{"formula": "Bi2 Ge2 Te5", "sg": "P1, #1", "case": "As_Te (site 10 of 10), 1-in-20 replacement", "xc": "DFT-HSE06", "computed largest Eg near the Fermi energy [eV]": 0.543, "computed occupied-unoccupied gap [eV]": 0.000}
{"formula": "Ba1 Pd2 Sb1 Sn1(100)", "sg": "P4/nmm, #129", "case": "slab thickness = 4.7 Å", "xc": "DFT-HSE06", "electronic density of states near the Fermi level (within about 0.2 eV) [states/eV per atom]": 0.599}